With RPBE on rescaled rev-vdW-DF2 geometries, we obtain for substitutional W at a site 2.1 Å below the Cu(111) surface (remark: the same calculation in rev-vdW-DF2 missed its lab check on pure metals) a reaction energy ΔE for host + W(s) → W-substituted host + Cu(s) of 2.24 eV and an energy change on moving the impurity to this site from an equivalent site 4.1 Å below the surface of 0.10 eV.

Calculations on Mg substituting for one Co atom at a depth of 0.7 Å in Si-terminated CoSi2(111) (relaxed Mg position: off-site) with BEEF-vdW on rescaled rev-vdW-DF2 geometries (remark: the same calculation in rev-vdW-DF2 missed its lab check on pure metals; the thin clean slab is slightly more stable with its upper planes slid) yield a Mg_Co defect formation energy (μ_Mg from solid Mg, μ_Co from ferromagnetic bulk Co) of 1.18 eV.